reaction ZrBr2* + H* → ZrBr* + HBr* on Al-terminated D023-ZrAl3(110)
functional: optB88-vdW//rev-vdW-DF2
remark: the same calculation in rev-vdW-DF2 missed its lab check
Ea relative to separately adsorbed reactants: 2.03 eV

(001)-oriented polar orthorhombic Hf0.5Zr0.5O2 film (space group Pca2_1) between two short-circuited RuAl(110) electrodes, 8-cation-plane ordered film, CsCl-type RuAl strained to the film lattice, abrupt single-domain model, cubic fluorite as the zero of polarization, 1/2 O added for every outermost cation at the top interface, P directed toward it
functional: RPBE on r2SCAN+rVV10 geometries
remark: the same calculation in HSE06 missed its lab check
φBn at the interface where P points from the electrode into the film: 1.42 eV
n-type Schottky barrier with polarisation pointing towards the interface: 1.49 eV
p-type SBH (polarization away from the interface): 2.73 eV
φBp at the interface where P points from the film into the electrode: 2.66 eV

bixbyite In2O3 (Ia-3), vanadium (V, which isn't a vacancy) on In's site, charge +1, spin 1/2, on the In site with 6 O at a mean 2.19 Å, about C2 symmetry, nucleus: O with 1 V at 1.92 Å and 3 In at 2.26 to 2.31 Å, 1.92 Å from the atom with the most spin, mean of 2 alike
functional: DD-PBE0 on HSE06 geometries
¹⁷O Fermi contact term: 1.58 MHz
electron–nuclear dipolar coupling constant T for ¹⁷O (A∥ = A_iso + 2T): -4.27 MHz
¹⁷O quadrupolar coupling constant CQ: 2.41 MHz
net unpaired spin inside the atomic Voronoi polyhedron: 0.011 electrons

P diffusion along the Σ3 (111)[1-10] symmetric tilt grain boundary in fcc Cu
functional: GGA-PBEsol
remark: the same calculation in r2SCAN missed its lab check
ΔE_sub of P relative to the most stable P state there: 0.00 eV
energy of substitutional P paired with an Cu-site vacancy, relative to the lowest-energy P state there: 1.01 eV
excess energy of interstitial or interstitialcy P over the most favorable P state there: 2.36 eV

the reaction NiCl2* + H* → NiCl* + HCl* on Al/Ni-terminated NiAl(110) precovered with 12.8 H per nm², 0.94 nm² cell
functional: rev-vdW-DF2
remark: this method missed its lab check on clean surfaces' barriers; the layer rearranges into a higher form than its reference, and a lower one may exist
Ea relative to separately adsorbed reactants: 1.03 eV
reverse barrier referenced to the products adsorbed separately: 0.28 eV
change in apparent activation energy relative to the clean surface, both measured from the gas phase: -0.13 eV

clean silicon (100) surface with p(2×2) dimer buckling, band of the antisymmetric Si-C stretch of CH3 bonded to Si (mixed with the rock of CH3 bonded to Si; 2 modes per cell) at the reacting site after the step SiMe3(NMe2) → SiMe3* + NMe2*, simulation cell of 1.2 nm²
functional: r2SCAN+rVV10
remark: the product may have lower forms
mean harmonic wavenumber weighted by IR intensity: 689 cm-1
harmonic vibrational frequency upon H-to-D isotopic substitution: 543 cm-1

monoclinic HfO2, Nb dopant on a Hf site complexed with N at an interstitial site (Nb(Hf)–N(i)), charge +1, spin 1/2, about C1 symmetry, nucleus: O with 1 N at 1.33 Å, 1 Nb at 2.03 Å and 2 Hf at 2.52 to 2.75 Å, part of the defect, 1.33 Å from the atom with the most spin
functional: HSE
remark: this charge is never the stable one
site-projected net spin of p character (PAW sphere): 0.292 electrons

amorphous In-Zn oxide (In:Zn = 1:3), H atom (neighbours In at 1.82 Å (which has 4 O), Zn at 1.93 Å (3 O), Zn at 2.22 Å (4 O); nearest O at 2.58 and 2.73 Å) at an O vacancy holding two H (charge 0; as two H on metals; the missing O was bonded to 1 In and 3 Zn; nearest metals In at 2.0 Å, Zn at 2.1 Å, Zn at 2.1 Å, Zn at 2.3 Å and In at 3.3 Å)
functional: LAK on r2SCAN geometries
remark: such values missed their lab check, which had only other elements; a learned potential made the glass
²H C_Q: 0.047 MHz
η (EFG): 0.51

C (Fd-3m), Si on C's site next to a vacancy of C, net spin 2 μB at charge 0 and 1 μB at charge -1
functional: DD-r2SCAN
remark: such values missed their lab check
0 K emission peak width (FWHM) for capture of a CBM electron by the 0 charge state: 0.29 eV
luminescence band width at 0 K for capture of a hole by the defect with charge -1: 0.12 eV

polar Pca2₁ phase of Hf0.5Zr0.5O2 with 12.5 cat.% Gd and compensating vacancies on 3.12% of O sites, epitaxially strained to the (001) plane of the polar phase at -2% biaxial strain, in its own lowest-energy orientation, single Hf14Zr14Gd4O62 SQS
functional: LDA
remark: not checked against measurements
shortest lattice parameter of the pseudocubic cell: 4.943 Å
intermediate axis length of the pseudocubic unit cell: 5.102 Å
longest pseudocubic lattice parameter: 5.248 Å

Li-doped zincblende Zn0.67Mg0.33O (4.17% cation substitution) with charge-compensating vacancies on 2.08% of the O sites, fully relaxed, single Zn30Mg16Li2O47 SQS
functional: GGA-PBEsol
remark: not checked against measurements
E − Ewz: 29.3 meV per formula unit

zinc indium gallium oxide (ZnInGaO4) (R3m), Ag dopant on a Zn site (Ag(Zn)), ordered approximant, net defect charge +1 e, 1×10²⁶ defects/m³, e-ph scattering omitted
functional: PBEsol (partly with r2SCAN force constants) + T-matrix and Boltzmann transport
remark: the same calculation in r2SCAN missed its lab check on dopants that give free carriers; the defect's scattering is probably a little low; the real, disordered material conducts heat much less well
average phonon-defect scattering rate at 0.5 THz: 0.048 ns⁻¹
average phonon-defect scattering rate at 1 THz: 0.91 ns⁻¹
average phonon-defect scattering rate at 1.5 THz: 8.3 ns⁻¹
average phonon-defect scattering rate at 2 THz: 120 ns⁻¹
average phonon-defect scattering rate at 3 THz: 66 ns⁻¹
average phonon-defect scattering rate at 4 THz: 47 ns⁻¹

titanium nitride (TiN) (Fm-3m), vacancy-assisted Rh migration, occupying the N lattice site, associated with a missing N atom
functional: r²SCAN
remark: not checked against measurements
solute–vacancy binding energy (positive = attractive): 0.05 eV

zinc-blende GaP (F-43m), N on P's site next to a vacancy of P, charge 0, spin 1/2, about C1 symmetry, nucleus: P with 4 Ga at 2.35 to 2.38 Å, 6.16 Å from the atom with the most spin
functional: DD-PBE0 on HSE06 geometries
remark: this charge is never the stable one
net unpaired spin inside the atomic Voronoi polyhedron: 0.024 electrons

zinc oxide (ZnO) (P63mc), B4 phase, fixed isotropic pressure 8 GPa, shear plane (0001), shear direction [1-100], all other stresses relaxed, hydrostatic state as the reference for stress and strain
functional: GGA-PBEsol
true shear stress τ at γ = 21%: 5.09 GPa
true shear stress τ at γ = 24.5%: 5.51 GPa
true shear stress τ at γ = 28%: 5.79 GPa
true shear stress τ at γ = 31.5%: 5.91 GPa
true shear stress τ at γ = 35%: 5.71 GPa

a-Ga-Zn-O (cation ratio Ga:Zn = 1:2), Zn atom (bonded to 5 O; 3.85 Å from the defect) at an O vacancy holding one H (charge +1; as H on metal; the missing O was bonded to 1 Ga and 3 Zn; nearest metals Zn at 1.7 Å, Zn at 2.3 Å, Zn at 2.5 Å, Zn at 2.6 Å and Ga at 3.3 Å)
functional: r²SCAN
remark: such values missed their lab check; a learned potential made the glass; includes a lasting rearrangement of the glass
⁶⁷Zn quadrupole coupling constant (C_Q): 22.7 MHz
η (EFG): 0.77

amorphous In-Zn oxide (In:Zn = 5:1), O atom (of a hydroxyl; neighbours In at 2.13 Å (which has 6 O), In at 2.29 Å (5 O), In at 2.36 Å (6 O); H at 0.968 Å; 0.97 Å from the defect) at interstitial H (charge +1; as a hydroxyl; nearest metals In at 2.5 Å, In at 2.6 Å, In at 2.7 Å, In at 2.8 Å and In at 3.2 Å)
functional: LAK ΔSCF on r2SCAN geometries
remark: a learned potential made the glass; without the cell's charged background, about 0.2 eV higher per unit of positive charge
O 1s core-level shift (CLS) from the mean O binding energy in the pristine film: 1.69 eV

reaction CH* → C* + H* on Co/Si-terminated CoSi(100) precovered with 15.4 Si per nm², A = 1.17 nm²
functional: harmonic transition-state theory on RPBE//rev-vdW-DF2
log10 of the rate constant of the forward reaction in s⁻¹ at 200 °C: -7.7
log10 of the rate constant of the forward reaction in s⁻¹ at 300 °C: -4.0
log10 of the rate constant of the forward reaction in s⁻¹ at 400 °C: -1.4

reaction Ni(acac)* + H* → Ni* + Hacac* on Al-terminated Ni2Al3(10-11), Hacac: acetylacetone (enol), acac: acetylacetonate
functional: RPBE//rev-vdW-DF2
remark: the barrier may be far too high, as the path may not begin at the reactant's lowest pose; only an estimate, as no saddle converged
Ea relative to separately adsorbed reactants: 2.09 eV

tetragonal BaTiO3, Ag dopant on a Ba site (Ag(Ba))
functional: DD-RSH-CAM
remark: the perfect host is probably unstable at 0 K; less sure for a partly filled d or f shell; this method missed its lab check
(+1/−1) charge transition level above the VBM: 1.26 eV
(+1/−1) charge transition level below the CBM: 3.05 eV

Si-H bond cleavage in SiH2(CH3)-H, a cluster model of H-rich SiC or SiCO, by aqueous HF2⁻, microsolvated by 3 extra waters, 1 mol/L etchant, associative route
functional: DLPNO-CCSD(T)/CBS//B3LYP-D4 plus ωB97M-V/SMD solvation
remark: this method missed its lab check; in ωB97M-V/SMD it lies below a neighboring minimum, so is no barrier from that side
Gibbs free energy of TS2 (Si–H bond cleavage with H transfer) relative to the separated reactants at 25 °C: 79.2 kJ/mol

GaF3(01-12) with one added GaF3 unit, reaction Ga(NMe2)* + F* + HNMe2(g) → Ga(NMe2)2* + HF(g) at the added Ga atom (originally bonded to 6 F), 2.01 nm² cell
functional: ωB97M-V//r2SCAN+rVV10
remark: not checked against measurements; a state may be metastable
ΔE_uptake of the ligand: -0.34 eV

monoclinic ZrO2 (P21/c), Al on Zr's site next to a vacancy of O, charge 0, spin 1/2, on the O site with 3 Zr at a mean 2.09 Å, about C1 symmetry, nucleus: Zr with 7 O at 2.07 to 2.29 Å, 3.4 Å from the atom with the most spin
functional: PBEsol on HSE06 geometries
remark: not checked against measurements
⁹¹Zr quadrupole coupling constant CQ: -26.3 MHz

HfC (Fm-3m), Mg migration by the vacancy mechanism, on Hf's site, paired with a vacancy of Hf
functional: optB86b-vdW on r2SCAN geometries
remark: not checked against measurements
solute–vacancy binding energy (positive = attractive): 1.52 eV